| Formula | Space group | Case | Functional | Remark | me* [m₀] |
|---|---|---|---|---|---|
| BiGaRh2Nb2 | #122 | - | PBEsol | doubtful | 0.21 |
| Zn2In2O5 | #164 | - | r2SCAN+rVV10 | - | 0.22 |
| CBrN | #107 | - | HSE06+D3(BJ) | - | 0.70 |
| COTe | #160 | -1% uniaxial strain along [11-20] | TASK | doubtful | 1.70 |
| CoVSi | #166 | - | r²SCAN | doubtful: the gap is so narrow that the bands may be inverted | 4.36 |
| CTe2 | P42/mnm | - | LDA | doubtful | 0.50 |
| carbon dioxide | #136 | - | sX-LDA | - | 0.68 |
| C2Cl3N | #14 | at 1.5 GPa | rVV10 | - | 1.41 |
| LaCuF6 | R-3m | - | PBEsol+SOC | - | 1.10 |
| ZnHgMg2SeTe3 | #25 | - | TASK | - | 0.22 |
| BaTiS4 | C2/c | - | PBEsol | doubtful | 2.39 |
| aluminum(II) oxide | #44 | on the lattice of GaO | r²SCAN | doubtful | 0.79 |
| strontium dioxide | #139 | at 6 GPa | r²SCAN | - | 0.58 |
| LiRbTeBr4Cl2 | #5 | - | HSE06 | - | 1.33 |
| AZTS | #112 | - | PBEsol | doubtful: the gap is so narrow that the bands may be inverted | 0.07 |
| Sr2SiO4 | I4/mmm | - | BEEF-vdW | - | 0.39 |